When an As dangling bond (backed by two Ga) near the interface of Al2O3 on As-terminated GaAs(001) (0.7 Å into the GaAs from interface 1, the upper As-terminated (001) face of GaAs against Al2O3, total charge +1, reaction: As-H + H in a bond of the channel → bare As + H2) is calculated with HSE06 + transition-state theory with a kT/h prefactor (remark: one path at one site in one model; the bonds that change differ from those named; an end point may not be fully relaxed; more than one step, with one saddle converged; not checked against measurements), the log10 of the ZPE-corrected reverse rate constant in s⁻¹ at 125 °C is -6.1 and the log10 of the ZPE-corrected reverse rate constant in s⁻¹ at 400 °C is 1.9.
We ran transition-state theory on r2SCAN+rVV10 with PBEsol's prefactor on the Cu monomer on Ru(0001) with a quarter of the first-layer atoms replaced by Si (remark: not checked against measurements; the slab's magnetism may be an artefact; the added element's arrangement is assumed) and found that its adatom hop rate per path along the easy diffusion direction at 25 °C is 2.5e+09 s⁻¹, its adatom hop rate per path along the easy diffusion direction at 100 °C is 9.6e+09 s⁻¹ and its adatom hop rate per path along the easy diffusion direction at 250 °C is 4.5e+10 s⁻¹.
We ran harmonic transition-state theory on r2SCAN+rVV10//rev-vdW-DF2 on the decomposition of SiCl2OH* to SiCl2* + OH* on the Si-terminated (10-11) facet of hexagonal-phase MoSi2 (remark: the same calculation in rev-vdW-DF2 missed its lab check on barriers) and found that its log10(kf/s⁻¹) at 200 °C is 11.0, its log10(kf/s⁻¹) at 300 °C is 11.4, its log10(kf/s⁻¹) at 400 °C is 11.6 and its log10 of the reverse reaction rate per site in s⁻¹ at unit coverages and 300 °C is 9.7.
We ran transition-state theory with Eckart tunneling on ωB97M-V//ωB97X-D3(BJ) on the gas-phase reaction MoF6 + HCl → MoClF5 + HF (remark: this method missed its lab check on rates; part of the path wasn't followed, so the barrier may be higher) and found that its log10 of the reaction efficiency k/k_coll at 100 °C in the high-pressure limit is -16.8, its log10 of the reaction efficiency k/k_coll at 200 °C in the high-pressure limit is -14.0, its log10 of the reaction efficiency k/k_coll at 300 °C in the high-pressure limit is -12.1 and its log10 of the reaction efficiency k/k_coll at 400 °C in the high-pressure limit is -10.8.
We ran DD-RSH-CAM on Cu on Mg's site in MgO in Fm-3m (remark: not converged with the cell's size; less sure for a partly filled d or f shell; the carriers may be the host's own; a charge may not be stable; the host's gap may be too wide; this method missed its lab check) and found that its (2+/+) thermodynamic transition level above the valence band edge is 0.32 eV and its (2+/+) thermodynamic transition level below the conduction band edge is 8.21 eV.
When an In atom (bonded to 6 O at 2.10 to 2.32 Å) in amorphous In-Ga-Zn-O (In:Ga:Zn = 2:1:1) (undefected host, quenched structure no. 6) is calculated with r²SCAN (remark: such values missed their lab check, which had only other elements; a learned potential made the glass), the ¹¹⁵In quadrupolar coupling constant C_Q is 161 MHz and the EFG asymmetry parameter η is 0.72.
When wurtzite ZnO containing 8.33 at.% calcium relative to total cations (stress-free, Zn44Ca4O48 SQS supercell, one configuration) is calculated with r²SCAN (remark: not checked against measurements), the a is 3.281 angstrom and the lattice parameter c is 5.224 angstrom.
We ran CCSD(T)//ωB97X-D3(BJ) on the gas-phase dissociative electron attachment e⁻ + BMe2(SiCl3) → BMe2⁻ + SiCl3 (remark: not checked against measurements) and found that its 0 K thermochemical threshold energy is 3.71 eV.
When the v_{Zr} defect in Zr3Al in Pm-3m is calculated with r2SCAN + dilute-defect thermodynamics with r2SCAN vibrations (remark: this method missed its lab check on diffusion in compounds), the log10 ceq (per lattice site) at 400 °C, stoichiometric composition is -15.4, the log10 of the equilibrium defect concentration per lattice site at 400 °C with 0.2 at.% excess Al is -14.7 and the log10 of the equilibrium defect concentration per lattice site at 400 °C with 0.2 at.% excess Zr is -16.1.
We ran collision-limit rate theory on PBE0-D3(BJ)//ωB97X-D3(BJ) on the gas-phase reaction ScBr3 + HI → ScBr2I + HBr (remark: the same calculation in ωB97M-V missed its lab check on rates; no saddle was found, and the real rate may be far lower) and found that its upper bound on log10 k_HPL at 100 °C (k in cm³/molecule/s) is -10.6, its upper bound on log10 k_HPL at 200 °C (k in cm³/molecule/s) is -10.3, its upper bound on log10 k_HPL at 300 °C (k in cm³/molecule/s) is -10.1 and its upper bound on log10 k_HPL at 400 °C (k in cm³/molecule/s) is -10.0.
When the reaction O-H* + hexyne → O-(hexyne·H)* (hexyne = 3-hexyne) on amorphous Ta2O5 with 4.7 OH per nm² (1.27 nm² cell, gas at 10 Pa) is calculated with transition-state theory on ωB97M-V//r2SCAN+rVV10 (remark: r2SCAN+rVV10 missed its lab check on sticking probabilities; a lower path may exist; one patch of a glass that a learned potential made; the saddle may be that of another motion; the slab has a lower form), the Arrhenius activation energy at 250 °C, relative to the adsorbed state is 1.56 eV, the log10 k_fwd (k_fwd in s⁻¹, adsorbed reactant) at 250 °C is -3.5, the log10 of the backward rate constant (s⁻¹) at 250 °C is -7.9 and the log10 of the reaction probability per impingement at T = 250 °C is -12.1.
When the TiCl4 adsorption complex on an isolated two-dimensional WSe2 single layer (adsorbed without dissociation, 0.66/nm²) is calculated with r2SCAN+rVV10, the distortion energy of the surface on adsorption is 0.00 eV, the distortion energy of the adsorbate, E_dist,ads is 0.00 eV, the interaction term of the adsorption energy, with adsorbate and surface in their deformed geometries is -0.42 eV, the dispersion component of the adsorption energy from the nonlocal correlation functional is -0.32 eV, the zero-point energy change upon adsorption (ΔZPE) is 0.01 eV and the harmonic wavenumber of the highest-frequency adsorbate mode is 500 cm^-1.
When the gas-phase reaction AlMe2(GeH3) → AlMe2 + GeH3 is calculated with PBE0-D3(BJ) (remark: not checked against measurements), the DH_298 (bond dissociation enthalpy) is 281.4 kJ/mol and the ΔS_rxn at 298 K and 1 bar is 130 J/(mol K).
We ran PBEsol on HSE06 geometries on the Ni_{Hf} defect in monoclinic HfO2 in P21/c (charge +2, spin 1, about C1 symmetry, nucleus: Ni with 6 O at 1.84 to 2.01 Å, part of the defect, 1.94 Å from the atom with the most spin) (remark: not checked against measurements; a lower, rearranged state exists) and found that its nickel-61 quadrupolar coupling constant CQ is 3.93 MHz.
We ran HSE on the Ga_{N} defect in hexagonal GaN (N↑ − N↓ equivalent to 0 μB at q = +4 and 1 μB at q = +3) (remark: one charge is never the lowest (negative U)) and found that its configuration-coordinate difference ΔQ between the q = +4 and q = +3 equilibrium geometries is 2.97 amu^½ Å and its max. atomic displacement, +4/+3 is 0.23 angstrom.
When the Os_{Si} defect in beta-Si3N4 in P63/m (N↑ − N↓ equivalent to 2 μB at q = +2 and 1 μB at q = +1) is calculated with DD-r2SCAN (remark: the spin is unsure; such values missed their lab check), the PL FWHM (0 K, electron capture, initial charge +2) is 0.55 eV.
When IrCl(CO)2 + HCl → IrHCl2(CO)2 (gas phase, oxidative addition) is calculated with PW6B95-D3(BJ)//ωB97X-D3(BJ) (remark: the same calculation in ωB97M-V missed its lab check on activation energies), the ΔH‡(298 K) relative to separated reactants on the singlet surface is -25.5 kJ/mol.
We ran rev-vdW-DF2 on the reaction CH2C(C)O* → CHC(C)O* + H* on Mo(111) (remark: not checked against measurements) and found that its surface reaction energy ΔE, each adsorbate in its own cell is -0.11 eV.
We ran DFT-LDA on vacancy-compensated Co-doped Pca2₁ Hf0.5Zr0.5O2, Co on 6.25% of cation sites and vacancies on 3.12% of O sites (zero external stress, one special quasi-random Hf15Zr15Co2O62 cell, domain-wall-free switching with interchange of the spacer and polar layers) (remark: not checked against measurements) and found that its activation barrier for ferroelectric switching is 46.7 meV per formula unit and its total energy change on polarization reversal with the dopant configuration frozen is 37.3 meV per formula unit.
We ran r2SCAN+rVV10//rev-vdW-DF2 on SiHF3 adsorbed on Ni/Si-terminated NiSi(111) (remark: the same calculation in rev-vdW-DF2 missed its lab check on binding energies) and found that its ΔG_ads (harmonic approximation, 200 °C, 10 Pa) is 0.82 eV, its ΔG_ads (harmonic approximation, 300 °C, 10 Pa) is 1.03 eV and its ΔG_ads (harmonic approximation, 400 °C, 10 Pa) is 1.24 eV.
When a Hf atom (bonded to 4 N) of gaseous tetrakis(diethylamido)hafnium (Hf(NEt2)4) (free molecule) is calculated with PBEsol ΔSCF on r2SCAN+rVV10 geometries (remark: its lab check passed, but lacked some of these elements; less sure for a transition metal in a compound), the Hf 4f7/2 core-level shift with respect to Hf bound to 4 Cl atoms in gaseous HfCl4 is -4.11 eV.
When a polar Pca2_1 Hf0.5Zr0.5O2(001) slab between the (110) faces of two rhodium electrodes shorted together (ferroelectric: ordered alloy, 8 cation layers, single domain, electrodes: FCC Rh strained to the ferroelectric, interfaces: abrupt, polarization reference: cubic fluorite) is calculated with PBEsol on r2SCAN+rVV10 geometries (remark: the same calculation in HSE06 missed its lab check), the EC − EF at the interface that the polarisation points away from is 2.09 eV, the φBn at the interface where P points from the film into the electrode is 2.19 eV, the hole Schottky barrier height with polarization pointing away from the interface is 1.95 eV and the Φp (P pointing toward the interface) is 1.85 eV.
We ran PBEsol + Landauer transport on interstitial C at the asymmetric 52.2° grain boundary (3 -4 0)/(2 -11 10) (Σ75) in fcc Rh (site ranked 3 of 141 from the most stable by a learned potential, 0.92 solute atoms per nm²) (remark: the same calculation in r2SCAN missed its lab check on pure metals' clean boundaries) and found that its ΔγGB (specific resistance change from the clean GB) is 0.014 fΩ m², its specific resistance (resistance × area) is 0.437 fΩ m², its average electron reflection coefficient, incident from the (3 -4 0) grain is 50.6 %, its average electron reflection coefficient, incident from the (2 -11 10) grain is 50.0 % and its ballistic Landauer conductance per unit area is 1.150 ×10¹⁵ S/m².
When the reaction Si-O + HBr → Si-Br + H-O of one molecule with one Si-O bond in porous low-k organosilicate glass (SiCOH) with two methyl groups per three Si atoms (simulated as Si27C18O45H54) (attack on Si bonded to 3 O and 1 C, cleaving one typical 1.62 Å bond to O that bridges 2 Si at 141°) is calculated with r2SCAN+rVV10 (remark: this method missed its lab check on reaction energies; the glass is a bond-switching model), the net reaction energy E_rxn (reference: molecule in vacuum and empty glass matrix, negative values favorable) is 0.37 eV.
We ran LC-ωPBE-D3(BJ)/SMD//B3LYP-D4 on the aqueous reaction H3PO4 + SiF3(OS(O)2(OH)) → SiF3(OP(O)(OH)2) + H2SO4 (undissociated molecules at 1 mol/L in pure water, no explicit solvent) (remark: checked against only a few measurements) and found that its change in Gibbs energy on reaction at 25 °C is -26.2 kJ/mol.
We ran r2SCAN-D4//PBE0-D3(BJ) on gaseous RuHI2 and found that its energy of the broken-symmetry doublet relative to the quartet is 43.9 kJ/mol.
When Fe diffusing interstitially in InGaZnO4 in P2/m (with its cations ordered, path: the lowest for long-range travel along one line, charge +3) is calculated with HSE (remark: not checked against measurements), the activation energy for migration is 1.18 eV and the activation volume for migration (positive when the barrier increases with pressure) is 0.9 Å3.
When dissociative electron capture by RuF3(OH) in the gas phase giving RuF3 + OH⁻ is calculated with B2GP-PLYP-D3(BJ)//ωB97X-D3(BJ) (remark: not checked against measurements; a ground state's spin is unsure), the 0 K thermochemical threshold energy is 1.02 eV.
We ran CCSD(T)//PBE0-D3(BJ) on the gas-phase reaction Ge(NMe2)2(OiPr)2 → Ge(NMe2)(OiPr)2 + NMe2 (remark: not checked against measurements) and found that its DH_298 (bond dissociation enthalpy) is 328.3 kJ/mol.
When the reaction Si-H* + Mo(NMe2)4 → Si-NMe2* + MoH(NMe2)3 (Mo(NMe2)4 = tetrakis(dimethylamido)molybdenum) on H-passivated Si(100)-2×1 with each dimer atom bonded to one H (at a gas pressure of 10 Pa, in a 1.18 nm² simulation cell) is calculated with transition-state theory on r2SCAN+rVV10 (remark: this method missed its lab check on sticking probabilities; an electron probably moves on adsorption; from a constrained structure, not a true saddle; with estimated vibrations), the log10(A / s⁻¹) for the reaction from the adsorbed state at 250 °C is 13.3 and the log10 k_fwd (k_fwd in s⁻¹, adsorbed reactant) at 250 °C is 4.0.
When one Bi atom on free-standing monolayer 1H-WS2 with one S vacancy in the upper face (at the transition state for passing through) is calculated with r2SCAN+rVV10, the sheet distortion energy (E_dist) is 8.70 eV.
When the formation of WF5 and SiCl3F from WF6 and SiCl3 via gas-phase abstraction is calculated with ωB97X-D3(BJ), the Hirshfeld charge q(W) in the first product is 0.94 e, the r_Si–F (new bond in product 2) is 1.58 angstrom, the Mayer bond index for the Si-F bond formed in the second product is 1.18 and the Hirshfeld (stockholder) charge on the second product's Si atom is 0.42 e.